First-principles data

Q: What does DFT (r2SCAN) give for Ni2Pt3Zn(001) (No. 123) (outermost layer a half-occupied layer of Zn, subsurface Pt)?
A: The surface energy is 1.84 J/m2.

Q: What does DFT (r2SCAN) give for the (100) surface of LaAsO (P21/m) (ending in La over O)?
A: The surface energy is 0.71 J/m2.